Simulation summary

Crystal  Case  Method  Remark  Result
the reaction PH2* → PH* + H* on Ni/Si-terminated NiSi(111)  -  RPBE//rev-vdW-DF2  not checked against measurements  energy of reaction with all species adsorbed separately -0.45 eV
isolated neutral Ar–Hf atom pair  lowest potential curve found, separated-atom asymptote set to zero  scalar-relativistic PBE0  not checked against measurements  interatomic potential at 0.3 Å 7533.5 eV; interatomic potential at 0.35 Å 5025.8 eV; interatomic potential at 0.4 Å 3472.5 eV; interatomic potential at 0.45 Å 2438.5 eV; interatomic potential at 0.5 Å 1742.2 eV; interatomic potential at 0.6 Å 952.7 eV
amorphous-phase InGaZnO4  O atom (bonded to 1 In, 1 Ga and 2 Zn; 3.28 Å from the defect) at an O vacancy holding two H (charge 0; as two H on metals; the missing O was bonded to 1 In, 1 Ga and 1 Zn; nearest metals Ga at 1.9 Å, Zn at 2.3 Å, In at 2.5 Å, Ga at 2.8 Å and Ga at 3.1 Å)  LAK on r2SCAN geometries  such values missed their lab check; a learned potential made the glass; includes a lasting rearrangement of the glass  ¹⁷O quadrupolar coupling constant C_Q 0.93 MHz
gas-phase dissociation AlMeCl → AlMe + Cl  -  r2SCAN-D4//ωB97X-D3(BJ)  not checked against measurements  D_0 3.94 eV
aqueous-phase reaction of H2O2 with the tin silicate model cluster Sn(OH)3–OSi(OH)3 that breaks the Sn–O bond but preserves the O–O bond  3 extra explicit H2O, [etchant] = 1 M, incoming ligand coordinates to the metal first  LC-ωPBE-D3(BJ)/SMD//B3LYP-D4  this method missed its lab check; the change with temperature is unreliable; the metal has fewer neighbors than in many solids, so may react far more easily than its film; the metal may hold too few waters; ωB97M-V's barriers on metals are below measured ones; forms with a further bridge, which can be much lower, were left out  lg(k/s⁻¹) per bond from Eyring theory at 80 °C and c(etchant) = 1 mol/L 4.6
isolated neutral P–V atom pair  most stable electronic state found within the spin-unrestricted approach  scalar-relativistic r2SCAN  -  ⟨S²⟩(R = 0.15 Å) 0.00; ⟨S²⟩(R = 0.2 Å) 0.00; ⟨S²⟩(R = 0.25 Å) 0.00; ⟨S²⟩(R = 0.3 Å) 2.00; ⟨S²⟩(R = 0.35 Å) 0.00; ⟨S²⟩(R = 0.4 Å) 0.00
amorphous indium gallium zinc oxide with an atomic ratio of In:Ga:Zn = 10:1:1  O atom (bonded to 3 In at 2.02 to 2.09 Å), quenched structure 4, no defects  LAK on r2SCAN geometries  such values missed their lab check; a learned potential made the glass  ¹⁷O quadrupolar coupling constant C_Q 4.48 MHz
gaseous SnH(NMe2)2  name: bis(dimethylamido)hydridotin  ωB97X-D3(BJ)  -  minimum Hirshfeld-partitioned net spin population of an N(CH₃)₂ ligand 0.15; maximum integrated Hirshfeld spin density on one dimethylamino group 0.23
gaseous BF(NH3)  name: amminefluoroboron  ωB97X-D3(BJ)  -  zero-point energy correction 1.075 eV; lowest vibrational frequency in the harmonic approximation 84 cm⁻¹; harmonic wavenumber of the highest-frequency mode 3634 cm⁻¹
amorphous indium gallium zinc oxide with an atomic ratio of In:Ga:Zn = 1:1:2  Ga atom (bonded to 4 O; 2.84 Å from the defect) at interstitial H (charge +1; as a hydroxyl; nearest metals Zn at 2.3 Å, In at 2.6 Å, In at 2.8 Å, Ga at 2.8 Å and Zn at 3.3 Å)  DFT (r2SCAN)  such values missed their lab check; a learned potential made the glass  ⁷¹Ga QCC (C_Q) 13.0 MHz; quadrupolar asymmetry 0.39
antipolar orthorhombic (Pbca) Hf0.5Zr0.5O2 with Ga on 6.25% of the cation sites and compensating vacancies on 1.56% of the O sites  clamped to the polar phase's (111) plane at +2% biaxial strain, in its own lowest orientation, one quasi-random Hf15Zr15Ga2O63 cell  DFT (r2SCAN)  not checked against measurements  shortest axis of the pseudocubic unit cell 5.064 angstrom; intermediate pseudocubic lattice constant 5.118 angstrom; longest pseudocubic lattice constant 5.272 angstrom
aqueous Si-N bond-breaking etch reaction between two HF molecules and the SiF3-NHSiH3 cluster model of SiN_x  microsolvated by 3 additional H2O, c(preassociated etchant) = 1 mol/L, associative path  DLPNO-CCSD(T)/CBS//B3LYP-D4 plus ωB97M-V/SMD solvation  this method missed its lab check; the change with temperature is unreliable; rough, as its top isn't a saddle; ωB97M-V's Si-N barriers are far below those from measured etch rates  log10 of the per-bond transition state theory rate in s⁻¹ at 80 °C with 1 M preformed etchant complex 5.6